Simulation summary

Compound & Symmetry & Functional & Remark & Result \\
\hline
SnSTe & P63mc & hybrid DFT (HSE06) & doubtful: it includes the strain energy of another functional's geometry & formation energy -0.12 eV per atom \\
Mo2IrRh & P4/mmm & DFT (PBEsol) & - & elastic Debye temperature 491.9 K \\